Task: estimate the r²SCAN+rVV10 result for the La₂O₃ (0001) facet (hexagonal phase, hydroxylated with OH, rearranged) after an areal HF uptake of 6.7 nm⁻² (lateral cell area of 1.20 nm²) (remark: a rebuilt layer, which a real surface needn't reach; from a provisional projection).
Answer: mean ICOHP of the intact O–La back bonds before modification, for surface O bonded to 1 H of the added atoms -3.19 eV and avg. ICOHP (O–La back bonds, intact), after modification, surface O bound to 1 added H -2.03 eV